When the recoil ejection of AlCl from the surface of Cl/Al(100) at a coverage of 3.1 atoms/nm² (kick along the outward normal to the group fragment of 1 Al and 1 Cl as a whole with ligands that it shared with its neighbours, which has 6 Al-Al and 1 Cl-Al bonds to the surface and whose Al lies 3.98 Å below the highest atom, 1.27 nm² cell at 0 K) is calculated with r²SCAN+rVV10 on r²SCAN geometries (remark: the same calculation in r2SCAN missed its lab check on differences between elements' cohesive energies), the frozen-atom removal energy (to take neutral fragment of 1 Al and 1 Cl far away with every atom frozen) is 3.58 eV.